DFT results

formula; symmetry; theory; result
Pu3NaRb4O8; C2/m, monoclinic; r²SCAN+U; "electrons per atom (filled shells, O 2p) 4.9; band centre from the valence band top (filled shells, O 2p) -3.76 eV"
finnemanite (Pb5As3O9Cl); -; r2SCAN meta-GGA; "electrons per atom (filled shells, Pb 6s) 1.9; band centre from the valence band top (filled shells, Pb 6s) -5.73 eV; electrons per atom (filled shells, Pb 6p) 1.0; band centre from the valence band top (filled shells, Pb 6p) -2.94 eV; electrons per atom (filled shells, As 4s) 1.2; band centre from the valence band top (filled shells, As 4s) -7.28 eV"
K3Mg2HgF9; P-3m1; r2SCAN meta-GGA; "electrons per atom (filled shells, K 3p) 6.0; band centre from the valence band top (filled shells, K 3p) -10.54 eV; electrons per atom (filled shells, Hg 5d) 9.9; band centre from the valence band top (filled shells, Hg 5d) -3.49 eV; electrons per atom (filled shells, F 2p) 5.8; band centre from the valence band top (filled shells, F 2p) -1.99 eV"
Ca6K2Si4O15; P2/c, monoclinic; r2SCAN meta-GGA; "electrons per atom (filled shells, K 3p) 6.0; band centre from the valence band top (filled shells, K 3p) -11.48 eV; electrons per atom (filled shells, Si 3p) 0.9; band centre from the valence band top (filled shells, Si 3p) -3.40 eV; electrons per atom (filled shells, O 2p) 5.3; band centre from the valence band top (filled shells, O 2p) -1.88 eV"
Zn2Ag7Ba2; C2/m, monoclinic; r2SCAN meta-GGA; "electrons per atom (filled shells, Ba 5p) 6.0; band centre from the Fermi level (filled shells, Ba 5p) -14.22 eV; electrons per atom (filled shells, Ag 4d) 9.9; band centre from the Fermi level (filled shells, Ag 4d) -4.96 eV; electrons per atom (filled shells, Zn 3d) 10; band centre from the Fermi level (filled shells, Zn 3d) -7.59 eV"
GaAg2LaGe; P4/nmm, tetragonal; r2SCAN meta-GGA; "electrons per atom (filled shells, Ge 4p) 3.2; band centre from the Fermi level (filled shells, Ge 4p) -2.50 eV"
GaCrRu2; Fm-3m, cubic; r2SCAN meta-GGA; "electrons per atom (filled shells, Ga 4p) 2.2; band centre from the Fermi level (filled shells, Ga 4p) -3.52 eV"
Sn3Au8Ba3; C2/m, monoclinic; r2SCAN meta-GGA; "electrons per atom (filled shells, Sn 5p) 3.1; band centre from the Fermi level (filled shells, Sn 5p) -3.04 eV"
Ca2As2O7; P-1; r2SCAN meta-GGA; "electrons per atom (filled shells, As 4s) 0.5; band centre from the valence band top (filled shells, As 4s) -8.23 eV; electrons per atom (filled shells, As 4p) 1.2; band centre from the valence band top (filled shells, As 4p) -4.47 eV; electrons per atom (filled shells, O 2p) 5.1; band centre from the valence band top (filled shells, O 2p) -2.09 eV"
AuTlPSe2S; C2/m, monoclinic; r²SCAN+rVV10; "electrons per atom (filled shells, Se 4p) 4.4; band centre from the valence band top (filled shells, Se 4p) -2.93 eV; electrons per atom (filled shells, S 3p) 4.5; band centre from the valence band top (filled shells, S 3p) -2.73 eV"
CsLa(NH2)4; Cc; r2SCAN meta-GGA; "electrons per atom (filled shells, Cs 5p) 6.0; band centre from the valence band top (filled shells, Cs 5p) -7.81 eV; electrons per atom (filled shells, La 5d) 1.2; band centre from the valence band top (filled shells, La 5d) -2.10 eV; electrons per atom (filled shells, La 4f) 0.2; band centre from the valence band top (filled shells, La 4f) -1.12 eV"
RbAgMnTe2; Cmme; r²SCAN+rVV10; "electrons per atom (filled shells, Rb 4p) 6.0; band centre from the valence band top (filled shells, Rb 4p) -11.38 eV; electrons per atom (filled shells, Ag 4d) 9.9; band centre from the valence band top (filled shells, Ag 4d) -3.71 eV; electrons per atom (filled shells, Mn 3d) 5.5; band centre from the valence band top (filled shells, Mn 3d) -2.73 eV"
Ca5Sb2As2; Cmce; r²SCAN+rVV10; "electrons per atom (filled shells, As 4p) 5.0; band centre from the valence band top (filled shells, As 4p) -1.42 eV"
CrSbS2; R-3m; r2SCAN meta-GGA; "electrons per atom (filled shells, Cr 3d) 4.7; band centre from the Fermi level (filled shells, Cr 3d) -2.87 eV; electrons per atom (filled shells, Sb 5s) 1.9; band centre from the Fermi level (filled shells, Sb 5s) -8.90 eV; electrons per atom (filled shells, Sb 5p) 2.8; band centre from the Fermi level (filled shells, Sb 5p) -3.28 eV"
C11H13NO; P21, monoclinic; r²SCAN+rVV10; "electrons per atom (filled shells, C 2p) 2.8; band centre from the valence band top (filled shells, C 2p) -4.54 eV; electrons per atom (filled shells, H 1s) 0.7; band centre from the valence band top (filled shells, H 1s) -4.98 eV; electrons per atom (filled shells, O 2p) 4.7; band centre from the valence band top (filled shells, O 2p) -2.57 eV"
La4NiPt3; Pmm2; r2SCAN meta-GGA; "electrons per atom (filled shells, La 5d) 2.1; band centre from the Fermi level (filled shells, La 5d) -2.51 eV; electrons per atom (filled shells, La 4f) 0.2; band centre from the Fermi level (filled shells, La 4f) -2.27 eV; electrons per atom (filled shells, Ni 3d) 8.9; band centre from the Fermi level (filled shells, Ni 3d) -1.56 eV"
V2PtS6; C2/m, monoclinic; r²SCAN+rVV10; "electrons per atom (filled shells, Pt 5d) 8.5; band centre from the Fermi level (filled shells, Pt 5d) -3.84 eV; electrons per atom (filled shells, V 3d) 3.8; band centre from the Fermi level (filled shells, V 3d) -2.92 eV; electrons per atom (filled shells, S 3p) 4.3; band centre from the Fermi level (filled shells, S 3p) -3.64 eV"
C38H12F10N4; P-1; r²SCAN+rVV10; "electrons per atom (filled shells, C 2p) 2.5; band centre from the valence band top (filled shells, C 2p) -5.84 eV; electrons per atom (filled shells, H 1s) 0.7; band centre from the valence band top (filled shells, H 1s) -6.62 eV; electrons per atom (filled shells, N 2p) 3.3; band centre from the valence band top (filled shells, N 2p) -5.15 eV"
WOsCsO6; Imma, orthorhombic; r2SCAN meta-GGA; "electrons per atom (filled shells, O 2p) 4.9; band centre from the valence band top (filled shells, O 2p) -4.15 eV"
BiFeLa3; R3m, rhombohedral; r²SCAN+rVV10; "electrons per atom (filled shells, Bi 6s) 1.6; band centre from the Fermi level (filled shells, Bi 6s) -11.00 eV; electrons per atom (filled shells, Bi 6p) 3.7; band centre from the Fermi level (filled shells, Bi 6p) -2.61 eV"
AuCuPdMg; Pmmm, orthorhombic; r2SCAN meta-GGA; "electrons per atom (filled shells, Pd 4d) 9.6; band centre from the Fermi level (filled shells, Pd 4d) -3.15 eV; electrons per atom (filled shells, Cu 3d) 9.8; band centre from the Fermi level (filled shells, Cu 3d) -2.73 eV; electrons per atom (filled shells, Au 5d) 9.8; band centre from the Fermi level (filled shells, Au 5d) -5.22 eV"
Pt6NiLa2Ge; C2/m, monoclinic; r2SCAN meta-GGA; "electrons per atom (filled shells, Pt 5d) 9.0; band centre from the Fermi level (filled shells, Pt 5d) -3.30 eV; electrons per atom (filled shells, Ge 4s) 1.4; band centre from the Fermi level (filled shells, Ge 4s) -9.69 eV; electrons per atom (filled shells, Ge 4p) 2.8; band centre from the Fermi level (filled shells, Ge 4p) -4.25 eV"
Pd12Ti3Zr; P4/mmm, tetragonal; r2SCAN meta-GGA; "electrons per atom (filled shells, Zr 4d) 2.8; band centre from the Fermi level (filled shells, Zr 4d) -3.87 eV; electrons per atom (filled shells, Ti 3d) 2.7; band centre from the Fermi level (filled shells, Ti 3d) -3.11 eV; electrons per atom (filled shells, Pd 4d) 9.3; band centre from the Fermi level (filled shells, Pd 4d) -3.88 eV"
C26H34Cl2N6O4; P-1, triclinic; r²SCAN+rVV10; "electrons per atom (filled shells, N 2p) 3.7; band centre from the valence band top (filled shells, N 2p) -4.81 eV; electrons per atom (filled shells, Cl 3p) 5.7; band centre from the valence band top (filled shells, Cl 3p) -1.18 eV"